## HNMe2 adsorbed on bare Cu(110), coverage 0.93 per nm², intact
rev-vdW-DF2 results
length of the shortest adsorbate-to-surface N-Cu bond: 2.07 angstrom